DFT results

r2SCAN run on Pr2H4S [R-3m] finished: mean Bader charge (Pr) = 1.91 e, mean Bader charge (H) = -0.63 e, mean Bader charge (S) = -1.32 e
r2SCAN run on Mo₄Co₃ [P6/mmm, hexagonal] finished: mean Bader basin volume (Mo) = 14.8 Å³, mean Bader basin volume (Co) = 11.7 Å³
r2SCAN shifted to the HSE06 gap run on Rb₂K₂IrO₄ [C2/m, monoclinic] finished: refractive index at 589 nm (at 27° from a) = 1.70, refractive index at 589 nm (at 22° from b) = 2.04, refractive index at 589 nm (at 46° from c) = 2.05
r2SCAN run on CeScSi [I4/mmm] finished: shear modulus = 41.1 GPa, Young's modulus = 101 GPa, Poisson ratio = 0.23, density = 4.77 g/cm³, hydrostatic bulk modulus = 61.4 GPa, universal anisotropy index = 0.36
r2SCAN+rVV10 run on TlGa3I8 [C2/m] finished: electrons per atom (filled shells, I 5p) = 5.2, band centre from the valence band top (filled shells, I 5p) = -1.90 eV
r2SCAN run on Fe₂Se₃ [C2/m, monoclinic] finished: resistivity times mean free path along worst axis = 158 ×10⁻¹⁶ Ω m², spin polarisation of current = 79 %
r2SCAN run on MgHfTa [Cmme, orthorhombic] finished: unscreened plasma energy of free electrons = 4.46 eV, least unscreened plasma energy over polarisations = 2.50 eV, lowest plasmon = 18.24 eV, plasmonic quality −ε1/ε2 at 633 nm = 0.35, sunlight absorbed by an opaque piece = 34 %, daylight through a 10 nm film = 24 %
r2SCAN run on Co2Ir [C2/m] finished: volume = 12.2 Å³ per atom
r2SCAN run on GdY₂Cu₃In₃ [Amm2, orthorhombic] finished: electrons per atom (filled shells, Cu 3d) = 9.7, band centre from the Fermi level (filled shells, Cu 3d) = -3.27 eV, electrons per atom (filled shells, In 5s) = 1.2, band centre from the Fermi level (filled shells, In 5s) = -5.88 eV, electrons per atom (filled shells, In 5p) = 2.5, band centre from the Fermi level (filled shells, In 5p) = -2.44 eV
r2SCAN run on Ta₃W₂Pd [P4/mmm, tetragonal] finished: volume = 16.8 Å³ per atom
r2SCAN run on Rb₂TeF₈ [Imm2, orthorhombic] finished: mean Bader basin volume (Rb) = 26.4 Å³, mean Bader basin volume (Te) = 7.5 Å³, mean Bader basin volume (F) = 14.9 Å³
r2SCAN run on Ag₆TeF₁₂ [R3̄, rhombohedral] finished: nearest neighbours (Te–F) = 2.06 Å, nearest neighbours (Ag–F) = 2.21 Å
r2SCAN run on LaNiCuIn₅ [Imm2, orthorhombic] finished: unscreened plasma energy of free electrons = 4.17 eV, least unscreened plasma energy over polarisations = 3.65 eV, lowest plasmon = 11.92 eV, plasmonic quality −ε1/ε2 at 633 nm = 0.18, sunlight absorbed by an opaque piece = 37 %, daylight through a 10 nm film = 18 %
r2SCAN+rVV10 run on RbLiSnSe₂ [C2/m, monoclinic] finished: quadrupole coupling size (Li) = 0.038 MHz, highest NQR line (Li) = 0.019 MHz, field gradient Vzz (Sn) = -12.4 ×10²¹ V/m², field gradient's asymmetry (Sn) = 0.34
r2SCAN run on Ti₃O [Cmmm, orthorhombic] finished: bulk modulus = 157 GPa
r2SCAN run on TlPt₂S₃ [P3̄m1, trigonal] finished: electron mass (in the ab plane) = 0.49 m_e, electron mass (along c) = 0.45 m_e
r2SCAN+U run on PbUF₆ [Fm3̄m, cubic] finished: electrons per atom (filled shells, Pb 6s) = 1.9, band centre from the valence band top (filled shells, Pb 6s) = -6.39 eV, electrons per atom (filled shells, Pb 6p) = 0.6, band centre from the valence band top (filled shells, Pb 6p) = -5.79 eV, electrons per atom (filled shells, U 6d) = 1.1, band centre from the valence band top (filled shells, U 6d) = -5.50 eV
r2SCAN run on Ca₂MgPt₃Zn₄ [P4̄m2, tetragonal] finished: mean Bader charge (Ca) = 1.43 e, mean Bader charge (Mg) = 1.53 e, mean Bader charge (Pt) = -1.53 e, mean Bader charge (Zn) = 0.04 e
r2SCAN+rVV10 run on RbHgBrF₂ [P2₁/m, monoclinic] finished: calculated least direct gap with spin-orbit coupling = 2.70 eV
r2SCAN run on MgCo₆As₄ [P6̄m2, hexagonal] finished: bulk modulus = 155 GPa
r2SCAN run on Sr₂Ag₃Zn₄Ga [P4̄m2, tetragonal] finished: states at the Fermi level per eV per atom of its element (Sr 4d) = 0.75, states at the Fermi level per eV per atom of its element (Ag 4d) = 0.042, states at the Fermi level per eV per atom of its element (Zn 3d) = 0.007, states at the Fermi level per eV per atom of its element (Ga 4s) = 0.042, states at the Fermi level per eV per atom of its element (Ga 4p) = 0.60
r2SCAN run on Pd₈Al [I4/mmm, tetragonal] finished: formation energy = -0.30 eV per atom
r2SCAN+U run on Zn₂V₃O₈ [R3̄m, rhombohedral] finished: Neel temperature = 48 K, mean field temperature = 87 K, Curie Weiss temperature = 81 K, magnon bandwidth = 69 meV, fastest magnon speed = 2.6 km/s, slowest magnon speed = 1.1 km/s
r2SCAN+rVV10 run on La₆SbSe₅ [C2/m, monoclinic] finished: mean interband ε2 from 800 to 2500 nm = 4.6